Calculated properties

amorphous InGaZnO_x (In/Ga/Zn molar ratio 4/1/1), hydroxyl's H at interstitial H (charge -1; with two electrons trapped on metals)
functional: LAK on r2SCAN geometries
remark: such values missed their lab check, which had only other elements; a learned potential made the glass; some sites may ionize in a larger cell; some sites aren't minima in HSE06; some sites include a lasting rearrangement of the glass; most sites are probably less stable than at charge +1
size of the quadrupole coupling C_Q of ²H (mean over the 4 sites where its O is bonded to 3 In): 0.248 MHz
size of the quadrupole coupling C_Q of ²H (mean over the 3 sites where its O is bonded to 1 In and 1 Ga): 0.262 MHz

H/GaN(000-1), reaction Mg(C5H5)2(g) + H* → MgC5H5* + C5H6(g) (exchange with a surface group; the molecule's C atom bonds to the surface group's H atom, and the rest of the molecule stays on the surface) at a surface N atom, H coverage of 3/4 monolayer, surface supercell of 1.05 nm²
functional: transition-state theory on ωB97M-V//r2SCAN+rVV10
remark: not checked against measurements; a lower path may exist
log10 of the rate constant of crossing the barrier in s⁻¹ (from an intermediate, 700 °C): 4.3
log10 of the rate constant of crossing the barrier in s⁻¹ (from an intermediate, 900 °C): 5.7
log10 of the rate constant of crossing the barrier in s⁻¹ (from an intermediate, 1100 °C): 6.7

ZnO (P63mc) with Nb on 2.08% of the Zn sites (8.8×10²⁰ cm⁻³), periodic array of neutral dopants, at the undoped r2SCAN lattice, site symmetry m, no spin-orbit coupling
functional: LAK on r2SCAN geometries
remark: not checked against measurements; another form is close in energy, and other methods may prefer it
Fermi level above the conduction band edge (undoped host with as many electrons in jellium): 1.442 eV

HF2⁻-induced Si–Si cleavage of Si(SiH3)2F-SiH3 in water (cluster model for Si), 3 extra explicit H2O, [etchant] = 1 M, associative pathway
functional: LC-ωPBE-D3(BJ)/SMD//B3LYP-D4
remark: this method missed its lab check; no saddle was found, so a constrained structure stands in for it
Gibbs energy of the first transition state relative to the separated reactants (Si-F forms, 25 °C): 45.3 kJ/mol

clean (110) facet of W, tetrakis(dimethylamido)hafnium adsorbed on a full inhibitor layer of chlorotrimethylsilane (bound by SiMe3Cl → SiC3H9* + Cl*; 2.0 per nm²), cell footprint 1.48 nm², gas pressure set to 10 Pa
functional: transition-state theory on rev-vdW-DF2//r2SCAN+rVV10
remark: not checked against measurements; the inhibitors move aside, over an unknown barrier; with estimated vibrations
log10 of the equilibrium fractional coverage by the intact molecule, ignoring reactions (250 °C): -8.1

first TS in the Si-O bond-breaking reaction of OH⁻(aq) with the SiO2 model cluster Si(OH)2F-OSiH3, 3 further explicit waters, etchant at 1 mol/L, associative path; at this point: Si-O forms and 2 H transfers
functional: ωB97M-V/SMD//B3LYP-D4
Si-O Wiberg bond order (bond to the leaving group): 0.68
intrinsic atomic orbital charge on the central Si: 1.92 e
intrinsic atomic orbital charge on the leaving O: -1.03 e
Si-O Wiberg bond order (forming bond): 0.29

an O vacancy in amorphous In-Ga-Zn oxide (In:Ga:Zn = 1:3:2), mean over sites
functional: r2SCAN + transition-state theory
remark: a learned potential made the glass; not checked against measurements
log10 of the lowest-barrier hop's rate per second (charge +2, the vacancy moves, at 100 °C): 4.8
log10 of the lowest-barrier hop's rate per second (charge +2, the vacancy moves, at 250 °C): 7.1
log10 of the lowest-barrier hop's rate per second (charge +2, the vacancy moves, at 400 °C): 8.5

Si (Fd-3m), cleavage along a (100) plane doped with Bi at Si sites, Bi coverage 1.69 atoms nm⁻² or 1 per 4 primitive 1×1 cells, no net cell charge, cleavage through a 1.36 Å interlayer gap
functional: r2SCAN meta-GGA
remark: on a k-mesh that may miss the band edges
calculated band gap (at a rigid opening of 0.25 Å): 0.00 eV
calculated band gap (at a rigid opening of 0.45 Å): 0.00 eV
calculated band gap (at a rigid opening of 0.54 Å): 0.00 eV
calculated band gap (at a rigid opening of 0.65 Å): 0.00 eV
calculated band gap (at a rigid opening of 0.9 Å): 0.00 eV
calculated band gap (at a rigid opening of 1.4 Å): 0.00 eV

SiMe3(OMe) adsorbed on Si0.5Ge0.5(100)-(2×1), with one H on each dimer atom, associative (non-dissociative) adsorption at 0.82 nm⁻²
functional: r2SCAN+rVV10
remark: one random arrangement of the alloy
net Bader charge on the adsorbate: -0.02 e
vacuum level shift on adsorption: -0.39 eV

gallium zinc oxide (amorphous, 1 Ga per 5 Zn), O atom (bonded to 1 Ga and 3 Zn at 1.85 to 2.07 Å), pristine structure from quench run 2
functional: r2SCAN meta-GGA
remark: such values missed their lab check; a learned potential made the glass
quadrupole coupling C_Q of ¹⁷O: -3.37 MHz
field-gradient asymmetry η: 0.87

reaction Rh(CH3C(O)CHC(CH2)O)(cod)* → Rh(cod)* + CH3C(O)CHC(CH2)O* on Rh(111), cod: 1,5-cyclooctadiene
functional: harmonic transition-state theory on RPBE//rev-vdW-DF2
log10 of the forward rate constant in s⁻¹ (200 °C): 13.0
log10 of the forward rate constant in s⁻¹ (300 °C): 13.1
log10 of the forward rate constant in s⁻¹ (400 °C): 13.1
log10 of the backward rate constant in s⁻¹ (300 °C, per site at unit coverages): 7.2

reaction Ta((CH3)3CN)(N(CH3)2)3(g) + 2 SiHCl3(g) → TaSi2(s) + CH3C(CH2)CH3(g) + 2 CH3NCH2(g) + 2 HCN(g) + 3/2 H2(g) + 6 HCl(g)
functional: ωB97M(2) with measured sublimation enthalpies and rev-vdW-DF2's formation energy of the solid
remark: the same calculation in ωB97M-V missed its lab check
reaction enthalpy at 298 K: 10.32 eV